DFT results

At the LDA level, ErRh₃C in Pm-3m shows a largest spin moment on one atom of 2.814 μB.